## AgCuAl2 in P63mc
MACE-MPA-0 (machine-learned potential) results
bulk elastic modulus: 91 GPa